Simulation summary

* NbMoCo6 (P-6m2), at 2.5 GPa: GGA-PBEsol lattice constant a 5.049 Å, lattice constant c 4.043 Å, density 10.09 g/cm³, mean distance to the nearest neighbour 2.444 Å, mean distance from the Nb site to its 12 nearest neighbours 2.532 Å
* trigonal C5 Ge1 Si4 Sn2 (P3m1, #156): LDA density of states within about 0.4 eV of the Fermi level 0.158 states/eV per atom
* In2PAs (P-4m2): GGA-PBEsol (remark: without LO-TO splitting) highest zone-center phonon frequency 300 cm⁻¹
* Sc2In2GaN5 (R3m), -1% biaxial strain in the (0001) plane: MACE-MPA-0 (machine-learned potential) energy relative to the unstrained cell 3.065 meV/atom, mean in-plane stress, positive in tension -4.263 GPa
* rhombohedral Hf1 La2 O6 Pb1 (R-3, #148): GGA-PBEsol (remark: doubtful; without LO-TO splitting) highest zone-center phonon frequency 656 cm⁻¹
* orthorhombic ordered Ta₁.₅Nb₁.₅Sn (Pmm2, #25), uniaxial strain ε = +2% along [100]: LDA density of states within about 0.2 eV of the Fermi level 1.243 states/eV per atom
* orthorhombic ordered YSc₀.₅Al₀.₅N₂ (Pmm2, #25): SCAN (remark: doubtful: it includes the strain energy of another functional's geometry) formation energy -1.70 eV per atom
* monoclinic O10 P4 Sb1 Ta1 (Pc, #7), (010) biaxial strain, ε = -0.5%: MACE-MPA-0 (machine-learned potential) energy relative to the unstrained cell 0.161 meV/atom, mean in-plane stress, positive in tension -0.322 GPa
* NiAs2O6 (P-31m): HSE03 calculated band gap 3.75 eV
* rhombohedral ordered Ge₀.₂Si₀.₈C (R3m, #160), P = 10 GPa: SCAN density of states within about 0.2 eV of the Fermi level 0.137 states/eV per atom
* trigonal Ag1 Cu3 Ti2 (P3m1, #156): EAM (force field) lowest optical phonon at the zone centre (negative if imaginary) 47.99 cm⁻¹
* hexagonal ordered Si₀.₅Sn₀.₅ (P6₃mc, #186): GGA-PBEsol shear modulus (Hill average) 37.33 GPa, Young's modulus (Hill average) 93.18 GPa, energy relative to the Pmm2 structure 1.22 meV/atom, Poisson's ratio (Hill average) 0.248, Vickers hardness (empirical estimate) 5.637 GPa, longitudinal speed of sound in a polycrystal 4.960 km/s
* W2SSe3 (P-3m1), P-3m1 order with 5% unlike pairs: GFN1-xTB (tight binding) energy relative to the P-3m1 order with 20% unlike pairs 2.894 meV/atom
* Ba2SbTaS6 (R-3): HSE06@PBE calculated band gap 1.25 eV
* rhombohedral ordered Ga₀.₄Al₀.₆As (R3m, #160), (10-10) biaxial strain, ε = -3%: PET-OMat-S (machine-learned potential) energy relative to the unstrained cell 18.95 meV/atom, mean in-plane stress, positive in tension -4.354 GPa
* Janus SnSSe: rSCAN (remark: doubtful: it includes the strain energy of another functional's geometry) formation energy -0.44 eV per atom
* rhombohedral Br3 K1 Na1 (R-3c, #167): GGA-PBE density of states within about 0.2 eV of the Fermi level 1.257 states/eV per atom
* rhombohedral Co1 Cu2 Ni2 (R3m, #160), (0001)-plane biaxial strain: -1.5%, cell clamped out of plane: GGA-PBE density of states within about 0.2 eV of the Fermi level 0.909 states/eV per atom, spin polarisation near the Fermi level -52.47 %, largest spin moment on one atom 1.571 μB
* monoclinic ordered Cd₀.₅Hg₀.₅Te (Cm, #8), Cm-ordered, unlike-pair fraction 56%: HSE (remark: doubtful: it includes the strain energy of another functional's geometry) energy relative to the Cm order with 39% unlike pairs 0.812 meV/atom
* monoclinic ordered PtS₀.₆Se₁.₄ (Cm, #8): optB86b-vdW (remark: doubtful: it includes the strain energy of another functional's geometry) formation energy -0.40 eV per atom
* hexagonal S4 Sb1 Ta1 (P-6m2, #187): rVV10 bulk modulus 45 GPa
* tetragonal Al2 Fe1 La3 O9 (P4/mmm, #123): GGA-PBEsol density of states within about 0.4 eV of the Fermi level 0.195 states/eV per atom, spin polarisation near the Fermi level -57.97 %, largest spin moment on one atom 2.100 μB
* rhombohedral Cu1 O6 Sn2 Zn1 (R3, #146), P = 16 GPa: GGA-PBEsol net magnetic moment 0.10 μB per atom
* orthorhombic N2 Ta1 W1 (Pmm2, #25), (010) biaxial strain, ε = +1%: AM05 calculated band gap 0.00 eV